Computed values

r2SCAN+rVV10 gives triclinic C10H10Au2Cl2N2O2 in P-1, triclinic (remark: doubtful) a hole mass (harmonic mean over directions) of 5.272 m_e.

TASK gives B6P2AsSb3 in P3m1 (remark: doubtful: the gap is so narrow that the bands may be inverted) a hole mass (harmonic mean over directions) of 0.262 m_e.

r2SCAN+rVV10 predicts that Li2Ba7Sn2P12O40 in P-1 has a hole mass (harmonic mean over directions) of 4.337 m_e.

DFT-r2SCAN gives triclinic KAlSeS in P-1, triclinic (P-1 site ordering, fraction of unlike pairs = 43%) (remark: doubtful) a hole mass (harmonic mean over directions) of 1.341 m_e.

DFT-r2SCAN gives trigonal Pb5ZnSTe5 in P3m1, trigonal a hole mass (harmonic mean over directions) of 1.061 m_e.

DFT-HSE06 predicts that tetragonal RbClF in I4/mmm, tetragonal (remark: doubtful) has a hole mass (harmonic mean over directions) of 3.843 m_e.

DFT-PBEsol predicts that tetragonal Ga3Sc2In2N7 in I4/mmm, tetragonal has a hole mass (harmonic mean over directions) of 0.460 m_e.

DFT-r2SCAN predicts that tetragonal Zn3Se2Te in I-4m2, tetragonal has a hole mass (harmonic mean over directions) of 0.263 m_e and a median energy of the optical transitions of 5.478 eV.

r2SCAN+D3(BJ) predicts that C18H14O2Se2 in P-1 (remark: doubtful) has a hole mass (harmonic mean over directions) of 1.493 m_e.

mBJ predicts that tetragonal Y2SiMoO8 in I-4, tetragonal (remark: doubtful) has a hole mass (harmonic mean over directions) of 4.472 m_e.

r2SCAN+D3(BJ) predicts that triclinic C4H6O2Se2 in P-1, triclinic (fixed C4H6O2S2 cell) (remark: doubtful) has a hole mass (harmonic mean over directions) of 2.482 m_e.

SOGGA predicts that monoclinic TiPtS4 in P2/m, monoclinic has a hole mass (harmonic mean over directions) of 0.522 m_e.

WC predicts that orthorhombic Sc2S2Se in Immm, orthorhombic has a hole mass (harmonic mean over directions) of 0.326 m_e.

DFT (LDA) gives monoclinic YCuS2 in C2/m, monoclinic a hole mass (harmonic mean over directions) of 0.531 m_e.

DFT-r2SCAN gives orthorhombic zinc diarsenide in Pna21, orthorhombic a hole mass (harmonic mean over directions) of 0.470 m_e. As measured, ZnAs2 (monoclinic, P21/c) has a hole mass of 2.45 m_e.

DFT-HSE06 predicts that Cs2PbCl5Br in I4mm (remark: doubtful) has a hole mass (harmonic mean over directions) of 1.679 m_e.

revTPSS gives massicot (lead(II) oxide) ((100) in-plane biaxial strain of +3.6%) (remark: doubtful) a hole mass (harmonic mean over directions) of 2.045 m_e.

DFT-PBEsol gives orthorhombic silver thiophosphate in Pmn21, orthorhombic (+6.75% [001]/[010] shear strain) a hole mass (harmonic mean over directions) of 0.843 m_e, an energy relative to the unstrained cell of 3.919 meV/atom and a shear stress of 0.896 GPa.

DFT (LDA) gives trigonal Sr2SnTe3 in P-3m1, trigonal a hole mass (harmonic mean over directions) of 0.418 m_e.

r2SCAN+rVV10 gives h-boron nitride in P63/mmc, hexagonal (remark: doubtful) a hole mass (harmonic mean over directions) of 1.008 m_e.

DFT-PBEsol predicts that rhombohedral Zn3Al2Se6 in R3, rhombohedral has a hole mass (harmonic mean over directions) of 0.803 m_e.

DFT-PBEsol predicts that orthorhombic YGaO3 in Imma, orthorhombic (remark: doubtful) has a hole mass (harmonic mean over directions) of 1.029 m_e.

DFT-r2SCAN gives K3NaAu2Sb2 in Pm a hole mass (harmonic mean over directions) of 1.002 m_e.

DFT-r2SCAN predicts that tetragonal LaMoO4 in I41/a, tetragonal (remark: doubtful) has a hole mass (harmonic mean over directions) of 2.505 m_e.